When SnO2 (P42/mnm) with a substitutional vanadium concentration of 1.1×10²¹ cm⁻³ (4.17% of the tin positions) (neutral dopants arranged periodically, fixed undoped r2SCAN cell, without spin-orbit interaction) is calculated with r²SCAN (remark: not checked against measurements), the mean energy of the third-lowest minority-spin V d level in the conduction band (above the valence band edge) is 4.92 eV, the bottom of the third-lowest minority-spin V d level in the conduction band (above the valence band edge) is 4.45 eV, the top of the third-lowest minority-spin V d level in the conduction band (above the valence band edge) is 5.39 eV, the filling of the third-lowest minority-spin V d level in the conduction band is 0.0 % and the share on V of the third-lowest minority-spin V d level in the conduction band is 42 %.